{"compound": "cubic W", "space_group": "Im-3m", "system": "Hf substituting for W at a ⟨100⟩ edge dislocation, ⟨100⟩(011) slip system, dislocation line along ⟨011⟩, one defect every 8.9 Å along the dislocation", "method": "DFT-PBEsol", "Hf nearest-neighbour distance in bulk [Å]": 2.77, "Löwdin partial charge of Hf in bulk material [e]": -0.13}